Simulation summary

With r2SCAN+SOC, we obtain for Ba2 P2 Zn1 (space group Cmc21, No. 36) a valence spin splitting of 0.00 meV and a conduction spin splitting of 20 meV.
Calculations on B4 Be3 Li6 O12 (space group P-1, No. 2) with r2SCAN+SOC yield a valence spin splitting of 0.00 meV, a valence spin splitting coefficient α of 0.00 eV Å, a conduction spin splitting of 0.00 meV and a conduction spin splitting coefficient α of 0.00 eV Å.
Calculations on Cu1 Nb1 O3 (space group Pnma, No. 62) with r2SCAN+SOC yield a valence spin splitting of 0.00 meV, a valence spin splitting coefficient α of 0.00 eV Å, a conduction spin splitting of 0.00 meV and a conduction spin splitting coefficient α of 0.00 eV Å.
With r2SCAN+SOC, we obtain for Br5 Ca1 Cu1 Na2 (space group Cmc21, No. 36) a valence spin splitting of 18 meV, a valence spin splitting coefficient α of 0.22 eV Å and a conduction spin splitting of 0.00 meV.
Calculations on Cs2SbH (space group Pnma) with r2SCAN+SOC yield a valence spin splitting of 0.00 meV, a valence spin splitting coefficient α of 0.00 eV Å, a conduction spin splitting of 0.00 meV and a conduction spin splitting coefficient α of 0.00 eV Å.
Calculations on hexagonal ZnIn2S4 (space group P-3m1) with r2SCAN+SOC yield a valence spin splitting of 0.00 meV, a valence spin splitting coefficient α of 0.00 eV Å, a conduction spin splitting of 0.00 meV and a conduction spin splitting coefficient α of 0.00 eV Å.
Calculations on Cl2 Fr1 I1 (space group R-3m, No. 166) with r2SCAN+SOC yield a valence spin splitting of 0.00 meV, a valence spin splitting coefficient α of 0.00 eV Å, a conduction spin splitting of 0.00 meV and a conduction spin splitting coefficient α of 0.00 eV Å.
With r2SCAN+SOC, we obtain for Ba1 Ga1 Sb3 (space group Cc, No. 9) a valence spin splitting of 170 meV and a conduction spin splitting of 94 meV.
With r2SCAN+SOC, we obtain for low-temperature argyrodite Ag8SnSe6 a valence spin splitting of 71 meV, a valence spin splitting coefficient α of 0.62 eV Å, a conduction spin splitting of 0.00 meV and a conduction spin splitting coefficient α of 0.17 eV Å.
Calculations on Br3 Cs1 Rb2 (space group Immm, No. 71) with r2SCAN+SOC yield a valence spin splitting of 0.00 meV, a valence spin splitting coefficient α of 0.00 eV Å, a conduction spin splitting of 0.00 meV and a conduction spin splitting coefficient α of 0.00 eV Å.
With r2SCAN+SOC, we obtain for C3H5BrN2O (space group P21/c, No. 14) a valence spin splitting of 0.00 meV, a valence spin splitting coefficient α of 0.00 eV Å, a conduction spin splitting of 0.00 meV and a conduction spin splitting coefficient α of 0.00 eV Å.
With r2SCAN+SOC, we obtain for H16 N4 O7 P2 (space group C2/c, No. 15) a valence spin splitting of 0.00 meV, a valence spin splitting coefficient α of 0.00 eV Å, a conduction spin splitting of 0.00 meV and a conduction spin splitting coefficient α of 0.00 eV Å.
Calculations on Br6 In1 Na2 Sc1 (space group R3, No. 146) with r2SCAN+SOC yield a valence spin splitting of 4 meV, a valence spin splitting coefficient α of 0.08 eV Å, a conduction spin splitting of 12 meV and a conduction spin splitting coefficient α of 0.09 eV Å.
With r2SCAN+SOC, we obtain for Br6 Cs2 Pb1 (space group Fm-3m, No. 225) a valence spin splitting of 0.00 meV, a valence spin splitting coefficient α of 0.00 eV Å, a conduction spin splitting of 0.00 meV and a conduction spin splitting coefficient α of 0.00 eV Å.
With r2SCAN+SOC, we obtain for F8 Sr1 Y2 (space group C2/m, No. 12) a valence spin splitting of 0.00 meV, a valence spin splitting coefficient α of 0.00 eV Å, a conduction spin splitting of 0.00 meV and a conduction spin splitting coefficient α of 0.00 eV Å.
Calculations on C13H10NO2P (space group C2, No. 5) with r2SCAN+SOC yield a valence spin splitting of 0.00 meV and a conduction spin splitting of 0.00 meV.
Calculations on Ca3 F8 K2 (space group C2/m, No. 12) with r2SCAN+SOC yield a valence spin splitting of 0.00 meV, a valence spin splitting coefficient α of 0.00 eV Å, a conduction spin splitting of 0.00 meV and a conduction spin splitting coefficient α of 0.00 eV Å.
With r2SCAN+SOC, we obtain for Se (space group P212121, No. 19) a valence spin splitting of 20 meV, a valence spin splitting coefficient α of 0.21 eV Å and a conduction spin splitting of 34 meV.
Calculations on F7 Ge1 La1 (space group P21/c, No. 14) with r2SCAN+SOC yield a valence spin splitting of 0.00 meV, a valence spin splitting coefficient α of 0.00 eV Å, a conduction spin splitting of 0.00 meV and a conduction spin splitting coefficient α of 0.00 eV Å.
With r2SCAN+SOC, we obtain for C8H8N2O3 (space group P-1, No. 2) a valence spin splitting of 0.00 meV, a valence spin splitting coefficient α of 0.00 eV Å, a conduction spin splitting of 0.00 meV and a conduction spin splitting coefficient α of 0.00 eV Å.
With r2SCAN+SOC, we obtain for Li1 Na1 Po1 (space group P4/nmm, No. 129) a valence spin splitting of 0.00 meV, a valence spin splitting coefficient α of 0.00 eV Å, a conduction spin splitting of 0.00 meV and a conduction spin splitting coefficient α of 0.00 eV Å.
Calculations on Br4 Li1 Sr1 Tl1 (space group P21/m, No. 11) with r2SCAN+SOC yield a valence spin splitting of 0.00 meV, a valence spin splitting coefficient α of 0.00 eV Å, a conduction spin splitting of 0.00 meV and a conduction spin splitting coefficient α of 0.00 eV Å.
Calculations on Cu4 Ge1 P8 (space group I41/a, No. 88) with r2SCAN+SOC yield a valence spin splitting of 0.00 meV, a valence spin splitting coefficient α of 0.00 eV Å, a conduction spin splitting of 0.00 meV and a conduction spin splitting coefficient α of 0.00 eV Å.
With r2SCAN+SOC, we obtain for C14H11N3O2 (space group P-1, No. 2) a valence spin splitting of 0.00 meV, a valence spin splitting coefficient α of 0.00 eV Å, a conduction spin splitting of 0.00 meV and a conduction spin splitting coefficient α of 0.00 eV Å.